According to r2SCAN+U, LaMn$_{2}$CmO$_{6}$ [Pmc2$_{1}$, No. 26] has a CBM effective mass of 1.00 m0.
At the r²SCAN level, Ca4 Cl6 O1 [P6$_{3}$mc, No. 186] shows a CBM effective mass of 3.00 m0.
According to r2SCAN+rVV10, Br4 Hg1 Tl2 [C2/m, No. 12] has a CBM effective mass of 0.69 m0.
According to r2SCAN+rVV10, Br2 I1 Pb1 [C2/m, No. 12] has a CBM effective mass of 4.10 m0.